Simulation summary

Formula; Case; Theory; Average Z*_Born(Sm) [e]; Average Z*_Born(Zr) [e]; Average Z*_Born(O) [e]
P42/nmc-phase ZrO2 whose cation sites are 6.25% Sm and whose O sites are 1.56% vacant, the vacancies compensating the dopant; cell and ions relaxed to zero stress, single Zr30Sm2O63 SQS cell; r2SCAN+rVV10; 4.11; 5.43; -2.72